First-principles data

| formula | space group | functional | mean atomic volume [A^3/atom] |
|---|---|---|---|
| hexagonal CeIrSn | P-62m, hexagonal | r2SCAN | 21.9 |
| orthorhombic CoNbSe4 | Pmn2_1, orthorhombic | r²SCAN+rVV10 | 20.7 |
| monoclinic Ca4NiAu | C2/c, monoclinic | r2SCAN | 28.5 |
| orthorhombic V3NiIr2Ga2Al | Amm2, orthorhombic | r2SCAN | 13.6 |
| monoclinic NaBeInCl4 | P2_1/m, monoclinic | r²SCAN+rVV10 | 23.8 |
| cubic TlCrBr3 | Pm-3m, cubic | r²SCAN+U+rVV10 | 28.1 |
| C12H34N2Nd2O26P4 | P-1 | r²SCAN+rVV10 | 9.4 |
| rhombohedral LuNb3(PO4)6 | R3, rhombohedral | r2SCAN | 14.6 |
| orthorhombic Li2S2O6·2H2O | Pnma, orthorhombic | r²SCAN+rVV10 | 9.4 |
| C13H13F3N2O4S | P-1 | r²SCAN+rVV10 | 9.6 |
| orthorhombic Y3Ru3Ga | Cmcm, orthorhombic | r2SCAN | 20.6 |
| tetragonal LiPt4CdP | P4/mmm, tetragonal | r2SCAN | 15.4 |
| monoclinic Ba8Sr2Mg | C2/m, monoclinic | r2SCAN | 60.2 |
| rhombohedral Rb2Th(BO3)2 | R-3m, rhombohedral | r2SCAN | 15.7 |
| VRuB2 | Pmc21 | r2SCAN | 9.3 |
| cubic UCo4Sn | F-43m, cubic | r2SCAN | 14.6 |
| orthorhombic Hf2BN | Cmcm, orthorhombic | r2SCAN | 12.3 |
| CrPaAsO6 | P-31c | r²SCAN+U | 11.6 |
| Y3SbSe6 | Cmc21 | r²SCAN+rVV10 | 26.8 |
| cubic YCu2Al | Fm-3m, cubic | r2SCAN | 16.6 |
| Ti3Pd6Sn | P-1 | r2SCAN | 15.7 |
| hexagonal YPd2Ga | P6_3/mmc, hexagonal | r2SCAN | 18.6 |
| BaSr3In3 | R-3m | r2SCAN | 39.4 |
| orthorhombic NaSr3Sb2H | Immm, orthorhombic | r²SCAN+rVV10 | 29.2 |
| tetragonal SrCaCd2F8 | I-4m2, tetragonal | r2SCAN | 13.9 |
| NaZr4S8 | R-3m | r²SCAN+rVV10 | 23.4 |
| MgAu5 | C2/m | r2SCAN | 17.4 |
| CuMnFeO4 | P4122 | r²SCAN+U | 10.5 |
| BaAg6Ga2 | P4/mmm | r2SCAN | 20.8 |
| Ba2YHO3 | P4/nmm | r2SCAN | 18.9 |
| orthorhombic Zr2Fe2Zn | Immm, orthorhombic | r2SCAN | 16.5 |
| Zr3Au2In | P4/mmm | r2SCAN | 20.3 |